{"formula": "RbGe3As3", "sg": "#62", "case": "temperature: 300, bands: hse06, carriers: holes, doping: 19", "xc": "r2SCAN's bands fitted to HSE06's (with spin-orbit coupling)", "electronic band gap used (HSE06 hybrid functional, spin-orbit effects included) [eV]": 1.76}
{"formula": "LiTiCoSi", "sg": "#216", "case": "temperature: 900, bands: hse06, carriers: holes, doping: 19", "xc": "r2SCAN's bands fitted to HSE06's (with spin-orbit coupling)", "electronic band gap used (HSE06 hybrid functional, spin-orbit effects included) [eV]": 1.96}
{"formula": "PdAsSe", "sg": "Pbcn", "case": "temperature: 600, bands: hse06, carriers: electrons, doping: 19", "xc": "r2SCAN's bands fitted to HSE06's (with spin-orbit coupling)", "electronic band gap used (HSE06 hybrid functional, spin-orbit effects included) [eV]": 1.13}
{"formula": "Cu3VTe4", "sg": "P-43m", "case": "temperature: 600, bands: hse06, carriers: holes, doping: 19", "xc": "r2SCAN's bands fitted to HSE06's (with spin-orbit coupling)", "electronic band gap used (HSE06 hybrid functional, spin-orbit effects included) [eV]": 1.14}
{"formula": "LuAgMgTe3", "sg": "#160", "xc": "r2SCAN's bands fitted to HSE06's (with spin-orbit coupling)", "electronic band gap used (HSE06 hybrid functional, spin-orbit effects included) [eV]": 1.34}
{"formula": "copper tantalum telluride", "sg": "#215", "case": "temperature: 600, bands: hse06, carriers: holes, doping: 19", "xc": "r2SCAN's bands fitted to HSE06's (with spin-orbit coupling)", "electronic band gap used (HSE06 hybrid functional, spin-orbit effects included) [eV]": 1.72}
{"formula": "delafossite CuInO2", "sg": "R-3m", "xc": "r2SCAN's bands fitted to HSE06's (with spin-orbit coupling)", "electronic band gap used (HSE06 hybrid functional, spin-orbit effects included) [eV]": 1.70}
{"formula": "AgCd2InS4", "sg": "Cm", "xc": "r2SCAN's bands fitted to HSE06's (with spin-orbit coupling)", "electronic band gap used (HSE06 hybrid functional, spin-orbit effects included) [eV]": 1.26}